DFT results

Te_Si at the TiSi(111)/Si(001) interface, areal density 1.12 × 10¹⁴ cm⁻²; r2SCAN meta-GGA (remark: a lone dopant may differ; an idealized interface; this method failed its lab check); E(Si site, interior of Si) − E(main interface site) 1.86 eV; E(Si site, 7th Si atomic layer) − E(main interface site) 1.85 eV; energy change on moving the impurity from the main interface site to a substitutional site in the third atomic layer of Si 0.66 eV; energy for Si-site substitution in the second atomic layer of Si with respect to the main interfacial site 0.34 eV; energy on the substitutional site in the first atomic layer of Si relative to the main interface site 0.00 eV; relative energy (Si site in bulk-like TiSi vs. main interface site) 2.23 eV
Te in place of Si at the interface of C54-TiSi2(010) on Si(001), 1.35×10¹⁴ per cm²; r2SCAN meta-GGA (remark: a nearly equal site gives another shift; the contact is strongly strained; an idealized interface; this method failed its lab check); E(Si site, interior of Si) − E(main interface site) 2.01 eV; E(Si site, 7th Si atomic layer) − E(main interface site) 1.90 eV; energy change on moving the impurity from the main interface site to a substitutional site in the third atomic layer of Si 0.06 eV; energy for Si-site substitution in the second atomic layer of Si with respect to the main interfacial site 0.24 eV; energy on the substitutional site in the first atomic layer of Si relative to the main interface site 0.12 eV; ΔE(X_Si, layer 2 of C54-TiSi$_{2}$), referenced to the main interface site 0.00 eV